Computed values

Al1 Cs1 H6 Li1 Rb1 [P3m1] was studied in DD-r2SCANH, where its calculated energy gap equals 5.1 eV.

Ca2 Pt1 Zn1 [Amm2] was studied in HSE06 hybrid DFT, where its calculated energy gap equals 0.0 eV.

Au2 Hg1 S3 Se1 Si1 [Cm] was studied in HSE06 hybrid DFT, where its calculated energy gap equals 1.6 eV.

Within PBEsol+DMFT, S2 Se4 Ti3 [P-3m1] is found to have a calculated energy gap of 0.0 eV.

Bi1 O8 Sb1 V2 [P2] (+4.5% biaxial strain parallel to (100), zero out-of-plane strain) was studied in DFT-LDA, where its calculated energy gap equals 2.5 eV.

Within DD-r2SCANH, Ba1 Ca1 O9 Sr2 Ta2 [P-3m1] is found to have a calculated energy gap of 5.9 eV.

NbRu3Si2 [P4/mmm] was studied in HSEsol, where its calculated energy gap equals 0.0 eV.

Within HSE06 hybrid DFT, Al1 Au2 [I4/mcm] (at the lattice parameters of Au2In) is found to have a calculated energy gap of 0.0 eV. When unstrained Al1 Au2 (phase not stated) is measured, the band gap is 0 eV (metallic, no gap).

Ga1 In1 S2 [R-3m] was studied in DFT (PBEsol), where its calculated energy gap equals 0.0 eV.

Within DFT (PBEsol), BaCaIn2Al2Te8 [P422] is found to have a calculated energy gap of 0.6 eV.

Within HSE06 hybrid DFT, In2 Pd3 Zn1 [P4/mmm] is found to have a calculated energy gap of 0.0 eV.

rocksalt ZrC (uniaxially strained by +2% along [111]) was studied in HSEsol, where its calculated energy gap equals 0.0 eV.